{"compound": "Hf2ZnN", "space_group": "Cmcm", "system": "(011) surface", "method": "r2SCAN", "γ_surf [J/m^2]": 2.05}
{"compound": "Na2Sn(OH)6", "space_group": "R-3", "system": "(01-15) surface", "method": "r2SCAN", "γ_surf [J/m^2]": 0.30}